Task: estimate the DFT (r2SCAN) result for argon diffusing interstitially in dititanium nitride (space group P42/mnm) (at the energy maximum along the 3D migration pathway, 6 Ti and 6 N around Ar, host N pushed off regular sites).
Answer: shortest Ar-Ti interatomic distance 2.30 angstrom, shortest Ar-N interatomic distance 2.50 angstrom, shortest distance from Ar to the ideal lattice position of a remaining Ti atom 1.70 angstrom and distance from Ar to the nearest N vacancy 2.5 angstrom

Q: What does DFT (r2SCAN) give for argon diffusing interstitially in pentatitanium trisilicide (space group P63/mcm) (highest-lying saddle-point configuration for argon migration in the [001] direction, 3-fold coordinated by titanium)?
A: The shortest Ar-Ti interatomic distance is 2.26 angstrom, the separation of the argon atom from the closest ideal Ar-neighboring titanium lattice site is 1.86 angstrom and the Ar jump distance is 2.56 angstrom.